Computed values

Within r2SCAN, a Ga atom (bonded to 4 O; 3.54 Å from the defect) at an O vacancy holding two H (charge +2; as one H on metal and a hydroxyl; the missing O was bonded to 2 In and 2 Ga; nearest metals Ga at 1.9 Å, Ga at 2.4 Å, In at 2.5 Å, In at 3.0 Å and In at 3.4 Å) in amorphous In-Ga-Zn-O (In:Ga:Zn = 2:3:1) (remark: such values missed their lab check; a learned potential made the glass) is found to have a nuclear quadrupole coupling constant C_Q of ⁷¹Ga of -21.9 MHz and a η (EFG) of 0.51.
Within r2SCAN, an O atom (bonded to 1 In and 2 Ga; 3.63 Å from the defect) at an O vacancy holding two H (charge +2; as one H on metal and a hydroxyl; the missing O was bonded to 3 Ga; nearest metals Ga at 1.8 Å, Ga at 2.3 Å, Ga at 2.7 Å, Ga at 3.0 Å and Ga at 3.0 Å) in non-crystalline In-Ga oxide of metal composition In:Ga = 1:2 (remark: such values missed their lab check; a learned potential made the glass) is found to have a C_Q(¹⁷O) of 6.03 MHz and a η (EFG) of 0.34.